Computed values

Calculations on NaCuZrTe3 (space group Pnma) with DFT (PBEsol) yield a volume of 26.4 Å³/atom. Calculations on Ag1 Al2 Cu1 Se4 (space group Amm2) with hybrid DFT (HSE06) yield a volume of 23.3 Å³/atom.